Task: estimate the r2SCAN0 result for Sr8BiZr7O24 in P-1.
Answer: enthalpy of formation -3.4 eV per atom

Task: estimate the r2SCAN result for the titanium rhodium nitride Ti₃RhN in #63.
Answer: enthalpy of formation -1.2 eV per atom